First-principles data

[ωB97M-V//ωB97X-D3(BJ)] gaseous Ni(CNMe), name: (methyl isocyanide)nickel: multiplicity of the most stable spin state = 1
[RPBE//rev-vdW-DF2] Mo(OH)Cl4* → MoOCl4* + H* on Mo(110) (remark: this method puts whole depositions too far uphill): ΔEr (each adsorbed species calculated separately) = -0.91 eV
[PBEsol on rescaled r²SCAN geometries] ruthenium aluminide in No. 221, self-supporting film (orientation (100), thickness 1.04 nm), thickness 7 atomic layers, two Al-terminated surfaces, plus an ordered top-side H adlayer, areal density 5.6 at./nm², T = 300 K, I ∥ [011] (remark: not checked against measurements): width-normalised Sharvin conductance GSh/W = 11.0 G₀/nm, area-normalized ballistic conductance = 0.816 ×10¹⁵ S/m², ballistic G/A as a fraction of the bulk value = 0.595, conductivity normalised by its bulk value at the same constant τ = 0.498, ballistic conductance normalised by that of the bare film for the same transport direction = 1.04
[RPBE//rev-vdW-DF2] the reaction Ni(Cp)* → Ni* + (Cp)* on Al/Ni-terminated NiAl(110) precovered with 2.4 Ni(Cp) per nm², 1.64 nm² cell (remark: the barrier may be too high, as the path starts above the reactants' lowest state; the saddle has no imaginary mode on a rigid slab; a lower path may have been missed; DFT didn't follow the whole path): energy barrier for the surface reaction from the adsorbed initial state = 1.33 eV, reverse barrier referenced to the products adsorbed separately = 0.26 eV